Calculated properties

Within HSE, a freestanding sheet of ordered GaTe0.5Se0.5 (+2% in-plane biaxial strain) (remark: doubtful) is found to have an ionization potential of 6.16 eV.
Within r²SCAN, a freestanding sheet of Bi2InSbTe6 (remark: doubtful) is found to have an ionization potential of 5.30 eV.